Calculated properties

A neutral Sn monovacancy (V_Sn) in PrAgSn in P63mc (Sn-rich) was studied in r2SCAN (remark: ends as Ag on Sn's site, 3.3 Å from a vacancy of Ag), where its change in total magnetization ΔM (4f moments not counted) equals 0.0 Bohr magnetons.

Within r2SCAN, a neutral Sn vacancy in DyCuSn in P63mc (Sn-rich) (remark: ends as Cu on Sn's site beside a vacancy of Cu) is found to have a change in total magnetization ΔM (4f moments not counted) of 0.0 Bohr magnetons.

A neutral Pm monovacancy (V_Pm) in PmTh2Pd in Cmcm (Pm-rich) was studied in r2SCAN (remark: ends as Th on Pm's site beside a vacancy of Th), where its change in total magnetization ΔM (4f moments not counted) equals 0.0 Bohr magnetons.